LuWO₄ (P2/c) was studied in r2SCAN+U, where its free path beyond which half of the heat is carried at 300 K by the Boltzmann equation in r2SCAN+U equals 34.3 nm and its share of the heat-carrying phonons' scattering that is by four-phonon collisions at 300 K by the Boltzmann equation in r2SCAN+U equals 4.5 %.

FeTi2O5 (Cmcm) was studied in r2SCAN+U, where its free path beyond which half of the heat is carried at 300 K by the Boltzmann equation in r2SCAN+U equals 54.2 nm and its share of the heat-carrying phonons' scattering that is by four-phonon collisions at 300 K by the Boltzmann equation in r2SCAN+U equals 8.0 %.

LaCrSbO₆ (Cc) was studied in r2SCAN+U, where its free path beyond which half of the heat is carried at 300 K by the Boltzmann equation in r2SCAN+U equals 21.7 nm and its share of the heat-carrying phonons' scattering that is by four-phonon collisions at 300 K by the Boltzmann equation in r2SCAN+U equals 4.9 %.

Within r2SCAN+U, orthorhombic trinickel bis(arsenate) is found to have a free path beyond which half of the heat is carried at 300 K by the Boltzmann equation in r2SCAN+U of 80.4 nm, a share of the heat-carrying phonons' scattering that is by four-phonon collisions at 300 K by the Boltzmann equation in r2SCAN+U of 2.7 % and a rise in the lattice thermal conductivity in r2SCAN+U at 300 K with one isotope of each element of 1.0 %.

manganese orthotitanate (Mn₂TiO₄) (P4₃22) was studied in r2SCAN+U, where its free path beyond which half of the heat is carried at 300 K by the Boltzmann equation in r2SCAN+U equals 95.2 nm, its share of the heat-carrying phonons' scattering that is by four-phonon collisions at 300 K by the Boltzmann equation in r2SCAN+U equals 6.0 % and its share of the lattice thermal conductivity in r2SCAN+U at 300 K that is left in grains of 50 nm equals 43.6 %.

double perovskite strontium copper tellurate was studied in r2SCAN+U, where its free path beyond which half of the heat is carried at 300 K by the Boltzmann equation in r2SCAN+U equals 11.6 nm and its share of the heat-carrying phonons' scattering that is by four-phonon collisions at 300 K by the Boltzmann equation in r2SCAN+U equals 14.0 %.

Within r2SCAN+U, ZrWO₄ (I4₁/amd) is found to have a free path beyond which half of the heat is carried at 300 K by the Boltzmann equation in r2SCAN+U of 30.1 nm and a share of the heat-carrying phonons' scattering that is by four-phonon collisions at 300 K by the Boltzmann equation in r2SCAN+U of 3.6 %.

Within r2SCAN+U, clinopyroxene CaNiGe₂O₆ is found to have a free path beyond which half of the heat is carried at 300 K by the Boltzmann equation in r2SCAN+U of 26.7 nm and a share of the heat-carrying phonons' scattering that is by four-phonon collisions at 300 K by the Boltzmann equation in r2SCAN+U of 6.9 %.

Within r2SCAN+U, B1 manganous oxide is found to have a free path beyond which half of the heat is carried at 300 K by the Boltzmann equation in r2SCAN+U of 59.6 nm and a share of the heat-carrying phonons' scattering that is by four-phonon collisions at 300 K by the Boltzmann equation in r2SCAN+U of 18.5 %.

LiNiSnO₄ (Imma) was studied in r2SCAN+U, where its free path beyond which half of the heat is carried at 300 K by the Boltzmann equation in r2SCAN+U equals 48.0 nm and its share of the heat-carrying phonons' scattering that is by four-phonon collisions at 300 K by the Boltzmann equation in r2SCAN+U equals 10.8 %.

Within r2SCAN+U, Mn₃OF₅ (C2/m) is found to have a free path beyond which half of the heat is carried at 300 K by the Boltzmann equation in r2SCAN+U of 15.2 nm and a share of the heat-carrying phonons' scattering that is by four-phonon collisions at 300 K by the Boltzmann equation in r2SCAN+U of 10.9 %.

Cu2MoO5 (C2/m) was studied in r2SCAN+U, where its free path beyond which half of the heat is carried at 300 K by the Boltzmann equation in r2SCAN+U equals 10.1 nm, its share of the heat-carrying phonons' scattering that is by four-phonon collisions at 300 K by the Boltzmann equation in r2SCAN+U equals 26.0 % and its rise in the lattice thermal conductivity in r2SCAN+U at 300 K with one isotope of each element equals 0.3 %.

Within r2SCAN+U, CuFeO3 (R-3) is found to have a free path beyond which half of the heat is carried at 300 K by the Boltzmann equation in r2SCAN+U of 56.3 nm and a share of the heat-carrying phonons' scattering that is by four-phonon collisions at 300 K by the Boltzmann equation in r2SCAN+U of 4.0 %.

Within r2SCAN+U, fresnoite-type Rb₂V₃O₈ is found to have a free path beyond which half of the heat is carried at 300 K by the Boltzmann equation in r2SCAN+U of 1.2 nm and a share of the heat-carrying phonons' scattering that is by four-phonon collisions at 300 K by the Boltzmann equation in r2SCAN+U of 24.5 %.

Within r2SCAN+U, MgMn₅O₈ (I4̄m2) is found to have a free path beyond which half of the heat is carried at 300 K by the Boltzmann equation in r2SCAN+U of 75.1 nm and a share of the heat-carrying phonons' scattering that is by four-phonon collisions at 300 K by the Boltzmann equation in r2SCAN+U of 4.2 %.

AgNiCo3O8 (C2/m) was studied in r2SCAN+U, where its free path beyond which half of the heat is carried at 300 K by the Boltzmann equation in r2SCAN+U equals 29.7 nm and its share of the heat-carrying phonons' scattering that is by four-phonon collisions at 300 K by the Boltzmann equation in r2SCAN+U equals 7.5 %.